DFT results

At the PBEsol level, CaPt₃CuB (P6/mmm, No. 191) shows an average volume per atom of 15.3 Å³/atom.
According to r2SCAN, PbZn₄SSe₄ (I4̄m2, No. 119) has a ΔE_f of -0.74 eV per atom.